First-principles data

compound	system	method	remark	result
neutral Si atom interacting with a neutral Zr atom in vacuum	lowest electronic state found, classical scattering, repulsive part of the potential, vs. center-of-mass energy	scalar-relativistic CCSD(T)	not checked against measurements	momentum-transport cross section for collisions at 100 eV 3.88 Å²; momentum-transport cross section for collisions at 300 eV 2.27 Å²; momentum-transport cross section for collisions at 1000 eV 1.08 Å²; momentum-transport cross section for collisions at 3000 eV 0.512 Å²
neutral Zn atom interacting with a neutral Cs atom in vacuum	lowest electronic state found, classical scattering, repulsive part of the potential, vs. center-of-mass energy	scalar-relativistic PBE0	not checked against measurements	momentum-transport cross section for collisions at 100 eV 4.69 Å²; momentum-transport cross section for collisions at 300 eV 2.91 Å²; momentum-transport cross section for collisions at 1000 eV 1.63 Å²; momentum-transport cross section for collisions at 3000 eV 0.859 Å²
neutral Ar atom interacting with a neutral Se atom in vacuum	lowest electronic state found, classical scattering, repulsive part of the potential, vs. center-of-mass energy	scalar-relativistic CCSD(T)	not checked against measurements	momentum-transport cross section for collisions at 100 eV 3.93 Å²; momentum-transport cross section for collisions at 300 eV 2.31 Å²; momentum-transport cross section for collisions at 1000 eV 1.11 Å²
neutral Fe atom interacting with a neutral In atom in vacuum	lowest electronic state found, classical scattering, repulsive part of the potential, vs. center-of-mass energy	scalar-relativistic r²SCAN	not checked against measurements	momentum-transport cross section for collisions at 100 eV 4.39 Å²; momentum-transport cross section for collisions at 300 eV 2.70 Å²; momentum-transport cross section for collisions at 1000 eV 1.44 Å²; momentum-transport cross section for collisions at 3000 eV 0.771 Å²